| Formula | Symmetry | Case | Method | Remark | Result |
|---|---|---|---|---|---|
| β-Si₃N₄(0001) surface terminated with 6.0 OH and 6.0 NH per nm² | - | band of the symmetric C-H stretch of CH3 bonded to Si (3 modes per cell) at the reacting site after the step O-H* + SiMe3(NMe2) → O-SiMe3* + HNMe2, simulation cell of 1.5 nm² | rev-vdW-DF2 | the product may have lower forms | average interatomic distance in the bonds that stretch 1.103 Å |
| bare Pt(111) surface | - | ordered monolayer of the carboxylic acid C5H10O2 (R-COOH → RCOO* + ½ H2, R = butyl), molecules packed at 4.28 per nm², 2 to a cell | r²SCAN+rVV10 on rev-vdW-DF2 geometries | this kind of calculation missed its lab check; such changes were mostly too negative | work function shift ΔΦ on coating -1.92 eV |
| amorphous SiO₂ (4.1 F nm⁻²) | - | etch step (*O)SiF3 + Cl(g) → *O• + SiClF3(g) (Cl• breaking the last Si-O back bond, from the Si side; once the site has reacted with 1 HF), site with one Si atom initially bonded to three F (1.56, 1.56, 1.57 Å) and one O (1.60 Å), 1.45 nm² surface cell | rev-vdW-DF2//r²SCAN+rVV10 | r2SCAN+rVV10 missed its lab check on barriers; one patch of a glass that a learned potential made; one site of one small amorphous model; semilocal DFT tends to lower or remove radicals' barriers; the surface is metastable, as it has a lower form; without the halogen atom's spin-orbit coupling | E_TS relative to the separated reactants 0.71 eV |
| gaseous EtCOOH | - | name: propionic acid | binary-encounter-Bethe (BEB) theory on G0W0 levels//ωB97X-D3(BJ) | not checked against measurements | total electron-impact ionization cross section at 100 eV 10.7 Å²; total electron-impact ionization cross section at 200 eV 8.88 Å²; total electron-impact ionization cross section at 500 eV 5.39 Å²; total electron-impact ionization cross section at 1000 eV 3.31 Å² |
| HI* → H* + I* on N(CH₃)₂-precovered Mo(110) (4.5 N(CH₃)₂/nm²) | - | A = 1.12 nm² | optB88-vdW//rev-vdW-DF2 | not checked against measurements; the layer rearranges into a higher form than its reference, and a lower one may exist | Δ_rE for separately adsorbed species -2.33 eV |
| 4H-SiC | - | carbon-site phosphorus complexed with silicon-site beryllium, 4H stacking, defect charge +1, Si site with 4×C at 1.89 to 1.90 Å plus C site with 4×Si at 1.89 Å | DFT-r2SCAN | such values missed their lab check; the ground state's spin is unsure; the frozen core may make Si's shifts 10 to 20% too large | initial-state Si 2p core-level binding energy shift relative to the pristine crystal for an atom 3.6 Å from the defect center (higher value of 2 inequivalent site types at that distance) 0.44 eV |
| GeSe₂ in the amorphous state | - | one NH3 molecule, most stable site in a single supercell, center 2.51 Å from the nearest unperturbed host atom, shortest guest–host distance d(N–Se) = 2.71 Å, static | r²SCAN+rVV10 | a learned potential made the glass; counted from a lower form of the glass | rigid-host harmonic frequency ω of guest mode 7 (in descending order of frequency) 420 cm-1; rigid-host harmonic frequency ω of guest mode 8 (in descending order of frequency) 370 cm-1; rigid-host harmonic frequency ω of guest mode 9 (in descending order of frequency) 190 cm-1; rigid-host harmonic frequency ω of guest mode 10 (in descending order of frequency) 110 cm-1 |
| zinc-blende-type GaN alloyed with Ca and Ge at cation fractions of 4.17% and 4.17%, respectively | - | stress-free, Ga₄₄Ca₂Ge₂N₄₈ SQS supercell, one configuration | HSE06 on r²SCAN+rVV10 geometries | not checked against measurements | VBM position with the wurtzite VBM as zero, anion-aligned 0.44 eV; CBM relative to wurtzite CBM (aligned at the anions) -0.19 eV |
| reaction Ru(CH2CHCHCH2)(PhEt)* → Ru(CH2CHCHCH2)* + PhEt* on Ru(0001) precovered with 0.6 PhEt per nm² | - | 1.59 nm² cell, PhEt: ethylbenzene | rev-vdW-DF2 | this method missed its lab check on clean surfaces' barriers; a bond is so stretched that an adsorbate may be little more than its pieces; the top lies below the separated reactants or products | activation energy (E_a) relative to the adsorbed reactant state -0.08 eV |
| GaP | - | gallium-site mercury, charge 0, spin 1/2, about Cs symmetry, nucleus: P with 3 Ga at 2.33 to 2.34 Å and 1 Hg at 2.54 Å, with the most spin | r²SCAN on HSE06 geometries | probably depends on the cell's size; sensitive to the k-mesh | integrated spin magnetization in the atom's Voronoi volume 0.159 electrons |
| V_O complex with 2 N replacing 2 neighboring O, near the a-HfO₂/a-In₃GaZn₂O₈ interface | - | 0.5 Å into the a-In₃GaZn₂O₈ from interface 1 | HISS | one site in one model; the glass itself may hold the carrier; involves a charge at which two N have bonded as N2 or its anion; the defect moves or rebonds away from this site; the same calculation in HSE06 missed its lab check | (+5/-2) charge transition level above the a-In₃GaZn₂O₈ VBM 2.88 eV |
| α-Al2O3 | R-3c | Tc on Al's site, charge 0, spin 1, about C1 symmetry, nucleus: Al with 6 O at 1.85 to 1.96 Å, 2.84 Å from the atom with the most spin | DFT-HSE06 | the isotropic part lacks core polarization | isotropic ²⁷Al HFCC 5.42 MHz; ²⁷Al dipolar hyperfine coupling b (A_∥ = a_iso + 2b) 0.79 MHz |
| WS2 | - | recoiling S atom, 2H polytype, bonded to 3 W, 150-atom cell at 0 K, at r2SCAN+rVV10's lattice, kicked along [0.7 0.3 -1 0.48], 31° from pointing at a bonded neighbour, on a line that passes 0.8 Å from the S atom 4.4 Å ahead, one trajectory after a recoil of 56.3 eV | r²SCAN molecular dynamics | - | E_kin of the PKA at 3.71 fs 50.68 eV; E_kin of the PKA at 5.7 fs 41.51 eV; E_kin of the PKA at 7.94 fs 31.41 eV; E_kin of the PKA at 12.21 fs 28.03 eV; E_kin of the PKA at 17.41 fs 27.71 eV; E_kin of the PKA at 26.64 fs 14.11 eV |
| amorphous indium gallium zinc oxide with an atomic ratio of In:Ga:Zn = 2:1:1 | - | O atom (bonded to 3 In and 1 Ga; 3.88 Å from the defect) at interstitial H (charge +1; as a hydroxyl; nearest metals In at 2.5 Å, In at 2.5 Å, Ga at 2.5 Å, Ga at 2.5 Å and In at 2.9 Å) | LAK on r²SCAN geometries | such values missed their lab check; a learned potential made the glass | ¹⁷O quadrupolar coupling constant C_Q 1.44 MHz |
| a free-standing (100) film of 8 cation layers cut from tetragonal (P42/nmc) ZrO2 | - | indexed on a 3.6 × 3.6 × 5.2 Å cell, with 2 × (O replaced by 2 F) on each face per 37 Å² cell | r²SCAN on r²SCAN+rVV10 geometries | not checked against measurements; it may have no barrier to the lower form; only metastable | γ_surf (mean of both faces, relative to the crystal and free HF and H2O at 0 K) -0.50 J/m2; E_form referenced to monoclinic P21/c bulk and free molecular HF and H₂O at 0 K -66.9 meV per cation; size of the vacuum-level shift from one face to the other 0.00 eV |
| a-In-Ga-O (cation ratio In:Ga = 3:1) | - | O atom (bonded to 3 In; 2.62 Å from the defect) at interstitial H (charge -1; as H on metal; nearest metals In at 1.7 Å, In at 2.0 Å, In at 3.0 Å, In at 3.3 Å and In at 3.4 Å) | LAK on r²SCAN geometries | such values missed their lab check; a learned potential made the glass; usually not the lowest form at this charge | ¹⁷O quadrupolar coupling constant C_Q 4.61 MHz |
| the gas-phase silylation W((CH3)3CN)2(N(CH3)2)2 + Si2H6 → W((CH3)3CN)2(N(CH3)2)(SiH3) + SiH3N(CH3)2 | - | - | transition-state theory with Eckart tunneling on PW6B95-D3(BJ)//ωB97X-D3(BJ) | not checked against measurements | log10 rate constant (cm3 molecule-1 s-1, 100 °C, high-P limit) -26.4; log10 rate constant (cm3 molecule-1 s-1, 200 °C, high-P limit) -24.3; log10 rate constant (cm3 molecule-1 s-1, 300 °C, high-P limit) -23.0; log10 rate constant (cm3 molecule-1 s-1, 400 °C, high-P limit) -22.0 |
| the aqueous half-reaction [TiF(OH)4(H2O)]⁻ + H⁺ + e⁻ ⇌ [TiF(OH)3(H2O)2]⁻ | - | - | ωB97M-V/SMD//B3LYP-D4 with 12 explicit outer waters | the method's mean absolute error on like measurements is 0.19 V | standard reduction potential vs. SHE -0.31 V |
| MgAl2O4 | Fd-3m | spinel structure, in tension along [100], other stresses relaxed | DFT-PBEsol | - | σ_true at 1% tensile strain 1.59 GPa; σ_true at 2.5% tensile strain 4.06 GPa; σ_true at 5% tensile strain 8.29 GPa; σ_true at 7.5% tensile strain 12.5 GPa; σ_true at 10% tensile strain 16.2 GPa; σ_true at 12.5% tensile strain 19.4 GPa |
| dissociation of adsorbed CH₂C into adsorbed CHC and H on N-precovered Ir(111) (3.9 N atoms per nm²) | - | A = 1.03 nm² | optB88-vdW//rev-vdW-DF2 | not checked against measurements | Δ_rE for separately adsorbed species 0.93 eV |
| AlN | P63mc | ordered alloy with Y on 1 of 4 Al sites, wurtzite structure, neutral Al3YN4 cell of symmetry P3m1, Y fills whole (0001) planes | DFT-r2SCAN | a plane has slipped, so the cell is no longer wurtzite; good to about 1 Å³ | solute-induced change in volume ΔV per atom of yttrium, referenced to the pure matrix 10.8 Å3 |
| a-In-Zn-O (cation ratio In:Zn = 2:1) | - | O atom (bonded to 3 In and 1 Zn at 2.10 to 2.19 Å), pristine, quenched model 5 | HSE06 on r²SCAN geometries | such values missed their lab check; a learned potential made the glass | ¹⁷O quadrupolar coupling constant C_Q 2.37 MHz |
| pristine MgO(100) | - | N atom (bonded to 2 C and Zr, and to Mg of the surface; N-C 1.46 Å, N-Zr 2.17 Å, N-surface Mg 2.29 Å; one of 2 alike) of intact adsorbed Zr(NMe2)4, coverage = 0.71/nm2 | r²SCAN on r²SCAN+rVV10 geometries | - | Bader charge on N in the ground state -1.32 e; atoms-in-molecules (AIM) charge on N with the core vacancy present and its charge counted -1.24 e; Bader electrons gained by the adsorbate upon core-hole creation (overestimates the charge transfer) 0.13 |
| diamond cubic Si | Fd-3m | Au on Si's site next to S on Si's site, charge 0, spin 1/2, about Cs symmetry, nucleus: Si with 4 Si at 2.36 to 2.37 Å, 3.8 Å from the atom with the most spin, mean of 2 alike | DFT-HSE06 | - | integrated spin magnetization in the atom's Voronoi volume 0.045 electrons; l = 0 projected spin population in the atom's PAW sphere 0.003 electrons; integrated p spin density inside the atomic PAW sphere 0.009 electrons; d-projected spin magnetization within the atom's PAW sphere 0.004 electrons |